| Formula | Space group | System | Theory | Remark | Highest zone-center phonon frequency [cm⁻¹] |
|---|---|---|---|---|---|
| Ga2 Mg1 Sr1 Zn1 | I-4m2, no. 119 | 1 GPa | DFT-PBEsol | without LO-TO splitting | 255 |